Calculated properties

Formula & Space group & System & Method & Remark & Result \\
\hline
monoclinic (P21/c) ZrO$_2$ with Y on 12.5% and Ge on 6.25% of cation sites and compensating vacancies on 3.12% of O sites & - & stress-free, one quasi-random Zr26Y4Ge2O62 cell & HSE06 on r²SCAN+rVV10 geometries & not checked against measurements; the polar phase is strongly distorted & highest filled level relative to the polar Pca21 phase's (aligned at the anions) -0.07 eV; lowest empty level relative to the polar Pca21 phase's (aligned at the anions) -0.37 eV \\
Al(CH$_3$CH(CH$_2$)CH$_3$)3* → Al(CH$_3$CH(CH$_2$)CH$_3$)2* + CH$_3$CH(CH$_2$)CH$_3$* at the Al-terminated Ni$_2$Al$_3$ (10$\bar{1}$1) surface & - & - & RPBE//rev-vdW-DF2 & the reactant is unbound in this method, so this means little & activation barrier from the adsorbed reactant 0.01 eV \\
theta-Al$_2$O$_3$ & C2/m & substitutional N impurity at the O site paired with a substitutional F impurity at the O site, charge -1, spin 1/2, on the O site with 3 Al at a mean 1.83 Å and the O site with 4 Al at a mean 1.93 Å, about C1 symmetry, nucleus: F with 2 Al at 1.82 to 1.89 Å, part of the defect, 1.82 Å from the atom with the most spin & PBEsol on HSE06 geometries & this charge is never the stable one & net spin on the atom (in its Voronoi cell) 0.070 electrons \\
Ru & P6$_3$/mmc & Co solute atom at the (0001) surface, unreconstructed, with the B step (close-packed, with a triangular microfacet), on the vicinal (01-19) surface with terraces 10.5 Å wide on average, between A and B steps in turn, one Co per 8.1 Å of step, with Co as an adatom on the terrace, in an hcp hollow & GGA-PBEsol & - & magnetic moment of Co 1.6 μB \\
Br-covered (3.8 per nm²) rearranged C54-TiSi$_2$(001), starting from the bare surface & - & removal of one surface atom as TiBr(g), 1.57 nm² cell & rev-vdW-DF2//r²SCAN+rVV10 & not checked against measurements; a rebuilt layer, which a real surface needn't reach; an upper bound & removal energy (at the easiest site found, with any ligands taken from the surface) 6.31 eV \\
gaseous C2F5CH=CH2 & - & name: 3,3,4,4,4-pentafluoro-1-butene & G0W0@ωB97X-D3(BJ)//ωB97X-D3(BJ) & - & binding energy of occupied level 7 (counted from the highest, with levels of like energy grouped) 16.4 eV; binding energy of occupied level 8 (counted from the highest, with levels of like energy grouped) 16.7 eV; binding energy of occupied level 9 (counted from the highest, with levels of like energy grouped) 17.3 eV; binding energy of occupied level 10 (counted from the highest, with levels of like energy grouped) 18.5 eV; binding energy of occupied level 11 (counted from the highest, with levels of like energy grouped) 19.5 eV \\
amorphous In-Ga-Zn-O (In:Ga:Zn = 10:1:1) & - & In atom (with a share of the trapped electrons; neighbours O at 2.19, 2.23, 2.27 and 2.29 Å; nearest metal In at 3.10 Å; 3.23 Å from the defect) at interstitial H (charge -1; as a hydroxyl; nearest metals In at 2.7 Å, In at 2.8 Å, Zn at 2.9 Å, In at 3.2 Å and In at 3.3 Å) & r²SCAN ΔSCF & not checked against measurements; a learned potential made the glass; it may ionize in a larger cell; metals trap two of the electrons, and in HSE06 such forms are almost never as stable as charge +1; without the cell's charged background, about 0.2 eV higher per unit of positive charge & core-level In 3d binding-energy shift (relative to its element's mean in the defect-free film) -0.39 eV \\
hydroxyl-covered m-HfO$_2$($\bar{1}$11) with terminal OH at 2.3/nm², bridging OH at 2.3/nm² and H$_2$O at 2.3/nm² & - & surface O atom (bonded to H and Hf, and to Al of the adsorbate; 0.2 Å below the adsorbate-free surface's top heavy atom) beside the adsorbed product of the step O-H* + AlMe3 → O-AlMe2* + CH4, coverage 0.76 per nm² & r²SCAN on r²SCAN+rVV10 geometries & the product may have lower forms & Bader charge of O (ground state) -1.42 e; Bader charge of O (with the core hole, counting its charge) -0.88 e \\